Computed values

HSE06 on r²SCAN geometries predicts that 3C-SiC (F-43m) with Bi on 3.12% of the C sites (1.5×10²¹ cm⁻³) (periodic array of neutral dopants, at the undoped r2SCAN lattice, no spin-orbit coupling) (remark: this method missed its lab check) has a calculated band gap change of the undoped host at the same electron concentration in a jellium background of -0.052 eV, an optical effective mass m*_opt of the dopant-free host with as many extra electrons and a uniform neutralizing background of 0.358 m0 and an unscreened ω_p of the jellium-compensated pristine host at equal electron concentration of 2.41 eV. ωB97M-V/C-PCM//B3LYP-D4 predicts that the cleavage of the Si–O bond by NH3 in water for the Si(OSiH3)2(OH)-OSiH3 cluster model of SiO2 (3 further explicit waters, etchant at 1 mol/L, associative path) (remark: this method missed its lab check) has a G(INT3, adduct) − G(separated reactants) at 25 °C of 97.5 kJ mol⁻¹, a relative Gibbs energy of intermediate 4 (adduct, 25 °C, separated reactants taken as zero) of 97.7 kJ mol⁻¹, a ΔG_TS4 relative to the sum of the isolated reactants (Si-O scission, T = 25 °C) of 97.4 kJ mol⁻¹ and a ΔG of the product complex vs. separated reactants (25 °C) of 58.1 kJ mol⁻¹.